t-phase (P42/nmc) Hf0.5Zr0.5O2 with Gd and Si dopants on 12.5% and 6.25% of the cation sites and compensating vacancies on 3.12% of the O sublattice, fully relaxed, single Hf13Zr13Gd4Si2O62 SQS by HSE06 (remark: not checked against measurements; the tetragonal cell is distorted, and is tetragonal only on average) -> shortest lattice parameter of the pseudocubic cell 5.089 angstrom, intermediate pseudo-cubic cell parameter 5.140 angstrom, longest pseudocubic lattice constant 5.156 angstrom
vacancy-compensated Sr-doped ZrO2 in the antipolar Pbca structure, 6.25% Sr on cation sites, 3.12% V_O on O sites, coherent with the (001) plane of the polar phase at +2% biaxial strain, in its own most stable orientation, one SQS supercell (Zr30Sr2O62) by r2SCAN+rVV10 (remark: not checked against measurements) -> shortest lattice parameter of the pseudocubic cell 5.000 angstrom, intermediate pseudo-cubic cell parameter 5.168 angstrom, longest pseudocubic lattice constant 5.399 angstrom
vacancy-compensated Lu-doped HfO2 in the antipolar Pbca structure, 6.25% Lu on cation sites, 1.56% V_O on O sites, coherent with the (001) plane of the polar phase at -2% biaxial strain, in its own most stable orientation, one SQS supercell (Hf30Lu2O63) by r2SCAN (remark: not checked against measurements) -> shortest lattice parameter of the pseudocubic cell 4.940 angstrom, intermediate pseudo-cubic cell parameter 5.149 angstrom, longest pseudocubic lattice constant 5.250 angstrom
Ti-doped polar orthorhombic HfO2 (Pca2₁) with Ti on 12.5% of cation sites, coherent with the (001) plane of the polar phase at -2% biaxial strain, in its own most stable orientation, one SQS supercell (Hf28Ti4O64) by r2SCAN+rVV10 (remark: not checked against measurements) -> shortest lattice parameter of the pseudocubic cell 4.878 angstrom, intermediate pseudo-cubic cell parameter 5.108 angstrom, longest pseudocubic lattice constant 5.230 angstrom